r2SCAN meta-GGA predicts that BaIr2SnGe (P4/nmm) has a shear modulus G of 39 GPa and a Young's modulus of elasticity of 99 GPa.
r2SCAN meta-GGA gives CuCd2Mn3O8 (P-1) a density of 5.94 g/cm³, a decomposition energy (negative if stable) of 60 meV per atom and a cohesive energy of 4.40 eV atom⁻¹.